{"formula": "single iridium adatom at a close-packed step of Pt(100)", "xc": "RPBE", "remark": "the same calculation in r2SCAN+rVV10 missed its lab check on barriers; the adatom is metastable, as it's lower once it enters or rearranges the surface; functionals disagree on its spin", "migration barrier on the upper terrace, by hopping [eV]": 1.239, "hop barrier for an adatom attached at the step's foot, moving along the step [eV]": 0.880, "Ea for step descent by hopping (initial state at the upper step edge) [eV]": 1.257, "additional step-edge barrier for hopping down, taken as descent saddle energy minus terrace saddle energy [eV]": -0.034, "push-out barrier for step descent, from the upper edge [eV]": 0.469, "ESB for descent by exchange (descent transition state relative to terrace transition state) [eV]": -0.822}
{"formula": "one Au adatom at the triangular-microfaceted B step of the Rh(111) surface", "xc": "PBEsol", "remark": "the same calculation in r2SCAN+rVV10 missed its lab check on barriers", "migration barrier on the upper terrace, by hopping [eV]": 0.144, "hop barrier for an adatom attached at the step's foot, moving along the step [eV]": 0.591, "Ea for step descent by hopping (initial state at the upper step edge) [eV]": 0.434, "additional step-edge barrier for hopping down, taken as descent saddle energy minus terrace saddle energy [eV]": 0.263, "push-out barrier for step descent, from the upper edge [eV]": 0.797, "ESB for descent by exchange (descent transition state relative to terrace transition state) [eV]": 0.625}
{"formula": "one Sb adatom at the triangular-microfaceted B step of the Cu(111) surface", "xc": "PBEsol", "remark": "the same calculation in r2SCAN+rVV10 missed its lab check on barriers", "migration barrier on the upper terrace, by hopping [eV]": 0.036, "hop barrier for an adatom attached at the step's foot, moving along the step [eV]": 0.376, "Ea for step descent by hopping (initial state at the upper step edge) [eV]": 0.706, "additional step-edge barrier for hopping down, taken as descent saddle energy minus terrace saddle energy [eV]": 0.613, "push-out barrier for step descent, from the upper edge [eV]": 0.024, "ESB for descent by exchange (descent transition state relative to terrace transition state) [eV]": -0.070}
{"formula": "a single Mg adatom at an A step (with a square microfacet) of Ir(111)", "xc": "r2SCAN+rVV10", "remark": "this method missed its lab check on barriers", "migration barrier on the upper terrace, by hopping [eV]": 0.122, "hop barrier for an adatom attached at the step's foot, moving along the step [eV]": 0.440, "Ea for step descent by hopping (initial state at the upper step edge) [eV]": 0.188, "additional step-edge barrier for hopping down, taken as descent saddle energy minus terrace saddle energy [eV]": 0.217}
{"formula": "single adatom of Au at a step of type A (square microfacet) on Mg(0001)", "xc": "r2SCAN+rVV10", "remark": "this method missed its lab check on barriers; the adatom is metastable, as it's lower once it enters or rearranges the surface", "migration barrier on the upper terrace, by hopping [eV]": 0.042, "hop barrier for an adatom attached at the step's foot, moving along the step [eV]": 0.582, "Ea for step descent by hopping (initial state at the upper step edge) [eV]": 0.325, "additional step-edge barrier for hopping down, taken as descent saddle energy minus terrace saddle energy [eV]": 0.195, "push-out barrier for step descent, from the upper edge [eV]": 0.012, "ESB for descent by exchange (descent transition state relative to terrace transition state) [eV]": -0.119}